clean (0001) surface of ruthenium, tricarbonyl(trimethylenemethane)ruthenium adsorbed on a full inhibitor layer of FC6H4NH2 (bound by FC6H4NH2 → C6H5NF* + ½ H2; 2.5 per nm²), slab cell with a surface area of 1.57 nm² / r2SCAN+rVV10 (remark: not checked against measurements) / molecular adsorption energy (negative if bound): -0.71 eV
amorphous TiO₂ at an OH density of 4.1 per nm² on which Ru(dmpd)2 has reacted with a surface O-H* to give O-Ru(dmpd)* and Hdmpd, H2 adsorbed, slab cell with a surface area of 1.46 nm² / optB88-vdW//r2SCAN+rVV10 (remark: not checked against measurements; one patch of a glass that a learned potential made; the precursor's own reaction is doubtful) / molecular adsorption energy (negative if bound): -0.38 eV
hydroxyl-covered wurtzite ZnO(0001) (bridging OH coverage 5.6 nm⁻²), bis(ethylcyclopentadienyl)ruthenium adsorbed on a full inhibitor layer of (dimethylamino)trimethylsilane (bound by SiMe3(NMe2) + H* → SiC3H9* + C2H7N; 2.8 per nm²), less one molecule per cell,, slab cell with a surface area of 1.44 nm² / HSE06-D3(BJ)//r2SCAN+rVV10 (remark: not checked against measurements; the polar slab has an unscreened field) / molecular adsorption energy (negative if bound): -1.08 eV
β-Si3N4(0001) with 6.0 OH and 6.0 NH per nm², carrying the product of O-H* + Ru(acac)2(CO)2 → O-Ru(acac)(CO)2* + Hacac, H2 adsorbed, slab cell with a surface area of 1.50 nm² / r2SCAN+rVV10 (remark: not checked against measurements; the precursor's own reaction is doubtful; the slab has a lower form) / molecular adsorption energy (negative if bound): -0.39 eV
amorphous Al2O3 with 7.2 OH per nm², WOCl4 adsorbed on a full inhibitor layer of (dimethylamino)trimethylsilane (bound by SiMe3(NMe2) + H* → SiC3H9* + C2H7N; 2.7 per nm²), less one molecule per cell,, 1.11 nm² cell / r2SCAN+rVV10 (remark: not checked against measurements; one patch of a glass that a learned potential made; the adsorbed precursor has a lower state, perhaps behind a barrier; the slab has a lower form) / molecular adsorption energy (negative if bound): -1.34 eV
W(110), with half a layer of O in threefold hollows (2×1), HfCl4 adsorbed on a full inhibitor layer of butanethiol (bound by BuSH → C4H9S* + ½ H2; 5.3 per nm²), less one molecule per cell,, 1.70 nm² cell / rev-vdW-DF2//r2SCAN+rVV10 (remark: not checked against measurements; the adsorbed precursor has a lower state, perhaps behind a barrier; the reference layer relaxed to a lower form) / molecular adsorption energy (negative if bound): -0.44 eV
Si(100)-(2×1), with one H on each dimer atom, bis(tert-butylimido)bis(dimethylamido)molybdenum adsorbed, 2.36 nm² cell / r2SCAN+rVV10 (remark: not checked against measurements) / molecular adsorption energy (negative if bound): -0.68 eV
clean (111) surface of copper, H2O adsorbed on a full inhibitor layer of butanoic acid (bound by nPrCOOH → C4H7O2* + ½ H2; 6.1 per nm²), slab cell with a surface area of 1.48 nm² / rev-vdW-DF2//r2SCAN+rVV10 (remark: r2SCAN+rVV10 missed its lab check on layers' densities and losses; includes a rearrangement of the surface) / molecular adsorption energy (negative if bound): -0.64 eV
0.50 ML O/Mo(110) in the (2×1) phase (3-fold hollow sites), MoO2Cl2 adsorbed on a full inhibitor layer of butanethiol (bound by BuSH → C4H9S* + ½ H2; 5.0 per nm²), less one molecule per cell,, slab cell with a surface area of 1.82 nm² / rev-vdW-DF2//r2SCAN+rVV10 (remark: not checked against measurements; the reference layer relaxed to a lower form) / molecular adsorption energy (negative if bound): -0.56 eV
clean (0001) surface of cobalt, MoCl5 adsorbed on a full inhibitor layer of ethanol (bound by EtOH → C2H5O* + ½ H2; 5.4 per nm²), slab cell with a surface area of 1.47 nm² / optB88-vdW//r2SCAN+rVV10 (remark: not checked against measurements; it binds more strongly between the inhibitors; the adsorbed precursor is ionized, so this holds only at about one per cell) / molecular adsorption energy (negative if bound): -1.74 eV
bare Rh(111), tetrakis(dimethylamido)hafnium adsorbed on a full inhibitor layer of aniline (bound by aniline → C6H6N* + ½ H2; 3.0 per nm²), less one molecule per cell,, 0.99 nm² cell / optB88-vdW//r2SCAN+rVV10 (remark: not checked against measurements; its electronic state is in doubt; r2SCAN+rVV10's magnetism here may be an artefact) / molecular adsorption energy (negative if bound): -1.47 eV
distorted cubic TaN(100), bare, tetrakis(dimethylamido)hafnium adsorbed on a full inhibitor layer of ethanol (bound by EtOH → C2H5O* + ½ H2; 7.8 per nm²), less one molecule per cell,, slab cell with a surface area of 1.54 nm² / optB88-vdW//r2SCAN+rVV10 (remark: not checked against measurements; its electronic state is in doubt; the ideal slab's distortion is peculiar to this cell) / molecular adsorption energy (negative if bound): -0.89 eV